Simulation summary

Q: What does optB88-vdW give for rock-salt MgS [Fm-3m]?
A: The me* is 0.34 m0.

Q: What does DFT (PBEsol) give for Sn3Si5 [P-43m]?
A: The me* is 0.17 m0.

Q: What does DFT (PBE) give for ZnMg2O3 [I4/mmm] (+2.25% biaxial strain in the (001) plane)?
A: The me* is 0.28 m0.

Q: What does DFT (PBEsol) give for Al3AsSb2 [P3m1] (-1.5% uniaxial strain along [0001])?
A: The me* is 0.10 m0.

Q: What does PBE+D3 give for AlGa2P3 [P3m1]?
A: The me* is 0.40 m0.

Q: What does DFT (PBEsol) give for Na2Te [Fm-3m] (-1.6% biaxial strain in the (001) plane)?
A: The me* is 0.21 m0.

Task: estimate the PBEsol+U result for ZnMgO2 [P-6m2] (-1% biaxial strain in the (0001) plane).
Answer: me* 0.28 m0

Task: estimate the PBE+U result for ZnGeN2 [R-3m].
Answer: me* 0.35 m0

Q: What does DFT (PBEsol) give for AlSb [F-43m] (+1.8% shear strain between [001] and [110]) (remark: doubtful)?
A: The me* is 0.31 m0.
As measured, unstrained AlSb (F-43m) has an electron mass of 0.3 m_e (approximate).

Task: estimate the PBEsol+D3(BJ) result for AlB2N3 [I-4m2] (+0.5% biaxial strain in the (100) plane).
Answer: me* 0.42 m0

Task: estimate the PW91+SOC result for NaSbN2 [R-3m].
Answer: me* 0.20 m0

Task: estimate the DFT (PBEsol) result for cubic Rb2S (+0.75% uniaxial strain along [001]).
Answer: me* 0.34 m0